DFT results

Compound, Space group, System, Functional, Remark, Result
InAlBi₂, Pmmn, lattice fixed to that of InAlSb₂, DFT-PBEsol, -, "near-Fermi-level density of states (DOS, window half-width ≈ 0.2 eV) 0.395 states/eV per atom"
BaLiSi, P6₃/mmc, -, DFT-PBEsol, -, "near-Fermi-level density of states (DOS, window half-width ≈ 0.2 eV) 1.517 states/eV per atom; Hill-averaged shear modulus GH 6.21 GPa; polycrystalline Young's modulus (Hill) 17.38 GPa; elastic stiffness constant C11 49.94 GPa; elastic stiffness constant C12 24.11 GPa; elastic stiffness constant C13 24.99 GPa"
Cu₂In, Cmcm, 4 GPa, DFT-HSE06, -, "near-Fermi-level density of states (DOS, window half-width ≈ 0.2 eV) 0.232 states/eV per atom"
BaNiSe3, P63/mmc, -, TASK, -, "near-Fermi-level density of states (DOS, window half-width ≈ 0.2 eV) 0.398 states/eV per atom"
WTaRuNi, Pmmm, lattice fixed to that of WMoRuNi, optPBE-vdW, -, "near-Fermi-level density of states (DOS, window half-width ≈ 0.2 eV) 0.720 states/eV per atom; mean magnitude of the group velocity on the Fermi surface 5.014 10⁵ m/s; largest atomic spin magnetic moment 0.000 Bohr magnetons"
Ga2AlN2As, P3m1, -, DFT-r2SCAN, -, "near-Fermi-level density of states (DOS, window half-width ≈ 0.2 eV) 0.128 states/eV per atom"
CaCo₂Si₂, I4/mmm, -, DFT-HSE06, -, "near-Fermi-level density of states (DOS, window half-width ≈ 0.2 eV) 0.219 states/eV per atom"
SrLaAg₂Si₂, P3̄m1, -, HISS+SOC, -, "near-Fermi-level density of states (DOS, window half-width ≈ 0.2 eV) 0.316 states/eV per atom"
PrNiB2, Amm2, on the lattice of PrNiC2, DFT-r2SCAN, "doubtful: the run may have ended in a false, metastable or unconverged electronic or spin state", "near-Fermi-level density of states (DOS, window half-width ≈ 0.2 eV) 1.886 states/eV per atom; mean magnitude of the group velocity on the Fermi surface 0.932 10⁵ m/s; spin polarisation near the Fermi level 74.23 %"
NbRu₂, P6̄m2, -, WC, -, "near-Fermi-level density of states (DOS, window half-width ≈ 0.2 eV) 1.017 states/eV per atom"
CsCl-type RhIn, Pm3̄m, biaxially strained by -3% in the (001) plane, WC, -, "near-Fermi-level density of states (DOS, window half-width ≈ 0.2 eV) 0.326 states/eV per atom; mean magnitude of the group velocity on the Fermi surface 6.919 10⁵ m/s"
CaAlSb, I4/mmm, lattice fixed to that of CaMgSb, DFT (LDA), -, "near-Fermi-level density of states (DOS, window half-width ≈ 0.2 eV) 0.521 states/eV per atom"
Ta3Ru, Cmcm, -, DFT-PBEsol, -, "near-Fermi-level density of states (DOS, window half-width ≈ 0.2 eV) 0.488 states/eV per atom"
L12 VIr₃, -, lattice fixed to that of TiIr₃, DFT-r2SCAN, -, "near-Fermi-level density of states (DOS, window half-width ≈ 0.2 eV) 0.501 states/eV per atom; mean magnitude of the group velocity on the Fermi surface 5.036 10⁵ m/s; direction-averaged Drude plasma frequency 5.413 eV; ρ × λ (directional average) 11.10 10⁻¹⁶ Ω m²"
Hf2V3Co, R-3m, -2% uniaxial strain along [11-20], HSEsol, -, "near-Fermi-level density of states (DOS, window half-width ≈ 0.2 eV) 0.311 states/eV per atom; strain energy per atom 3.073 meV/atom; σ_uniaxial (tensile > 0) -3.092 GPa"
MgLa₃Y₂, P4/mmm, "uniaxial [110] strain of +1.5%, laterally clamped", optB88-vdW, -, "near-Fermi-level density of states (DOS, window half-width ≈ 0.2 eV) 1.480 states/eV per atom; strain energy per atom 1.258 meV/atom; σ_uniaxial (tensile > 0) 0.791 GPa"
VNb, Fd3̄m, -, DFT-PBEsol, -, "near-Fermi-level density of states (DOS, window half-width ≈ 0.2 eV) 1.574 states/eV per atom; mean magnitude of the group velocity on the Fermi surface 4.057 10⁵ m/s"
NiTa, P4/nmm, -, OFR2, -, "near-Fermi-level density of states (DOS, window half-width ≈ 0.2 eV) 0.523 states/eV per atom; mean magnitude of the group velocity on the Fermi surface 4.280 10⁵ m/s"
Cu₃PTe₄, P4̄3m, -, r2SCAN+SOC, -, "near-Fermi-level density of states (DOS, window half-width ≈ 0.2 eV) 0.364 states/eV per atom"
TaNi5, Cmmm, -, DFT-HSE06, -, "near-Fermi-level density of states (DOS, window half-width ≈ 0.2 eV) 0.421 states/eV per atom"
ScRhCuAl, F4̄3m, -, LAK, -, "near-Fermi-level density of states (DOS, window half-width ≈ 0.2 eV) 0.537 states/eV per atom; mean magnitude of the group velocity on the Fermi surface 5.473 10⁵ m/s"
Zr₄GaC₂P, P6̄m2, -, MS-PBEl, -, "near-Fermi-level density of states (DOS, window half-width ≈ 0.2 eV) 0.388 states/eV per atom"
InSb₂, P3̄m1, -, OFR2, -, "near-Fermi-level density of states (DOS, window half-width ≈ 0.2 eV) 0.547 states/eV per atom; mean magnitude of the group velocity on the Fermi surface 9.776 10⁵ m/s"
SrMgScPt₂, I4̄m2, lattice fixed to that of SrMgTiPt₂, DFT-r2SCAN, -, "near-Fermi-level density of states (DOS, window half-width ≈ 0.2 eV) 0.435 states/eV per atom"